formula & symmetry & functional & result & experimental value \\
\hline
C₁₂H₁₀Cl₃NO₃S & P2₁/m & HSE06 & theoretical direct gap E_g^dir 4.81 eV; theoretical band gap with SOC 4.81 eV & - \\
Ti₃NbO₈ & C2/m & r2SCAN+U shifted to the HSE06 gap & theoretical E_onset − E_g 0.22 eV; direct absorption onset at α = 10 μm⁻¹ 1.88 eV; direct absorption coefficient at 589 nm 11 per μm; ideal solar cell efficiency for a 0.5 μm thick absorber with direct absorption only 25.0 % & - \\
Er₃Ni₆Si₂ & Im3̄m & r2SCAN & K_0 135 GPa & - \\
Hf₃Rh₂PdGaAl₂ & Amm2 & r2SCAN & Hf 5d PDOS at E_F (states/eV/Hf atom) 0.54; Rh 4d PDOS at E_F (states/eV/Rh atom) 0.42; Pd 4d PDOS at E_F (states/eV/Pd atom) 0.14; Ga 4s PDOS at E_F (states/eV/Ga atom) 0.022; Ga 4p PDOS at E_F (states/eV/Ga atom) 0.35; Al 3p PDOS at E_F (states/eV/Al atom) 0.36 & - \\
C₃₀H₃₀CoN₄O₁₀ & P1̄ & r2SCAN+rVV10 & E(VB) − E(VB−1) in the spin channel of the valence-band maximum 0.05 eV; energy spacing ΔE between the α- and β-spin valence-band tops 0.30 eV & - \\
Mn₂RhAuN & P4/mmm & r2SCAN & reflectance at 450 nm 51 %; reflectance at 550 nm 52 %; reflectance at 633 nm 50 %; reflectance at 650 nm 51 % & - \\
Ca3PdP2 & Pnma & r2SCAN & average partial charge on calcium by Bader partitioning 1.39 e; average partial charge on palladium by Bader partitioning -0.77 e; average partial charge on phosphorus by Bader partitioning -1.71 e & - \\
Ce₄PaS₁₀ & I4/m & HSE06 & theoretical energy gap 1.08 eV & - \\
NaMg(SO₄)₂ & P3̄m1 & r2SCAN & theoretical energy gap E_g in the insulating spin channel 6.95 eV & - \\
CdMnCl6 & R-3m & r2SCAN+U+rVV10 shifted to the HSE06 gap & theoretical E_onset − E_g 0.13 eV; direct absorption onset at α = 10 μm⁻¹ 2.38 eV; direct absorption coefficient at 589 nm 0.00 per μm; ideal solar cell efficiency for a 0.5 μm thick absorber with direct absorption only 15.6 % & - \\
wurtzite cadmium sulfide & P6₃mc & r2SCAN+rVV10 & m_h* (ab plane) 1.1 m₀; effective mass of holes in the c direction 1.4 m₀ & hole mass = 0.7 m_e (in the basal plane), hole mass = 0.81 m_e (wurtzite, along c, B valence band) \\
Mg₃Pd₂Sn₂ & C2/m & r2SCAN & plasma frequency 4.97 eV; rms electron group velocity at E_F 8.07 ×10⁵ m/s; electrical resistivity times electron MFP 16.9 ×10⁻¹⁶ Ω m²; smallest principal plasma frequency 4.27 eV; max. plasma freq. 5.42 eV; best-axis ρλ 15.3 ×10⁻¹⁶ Ω m² & - \\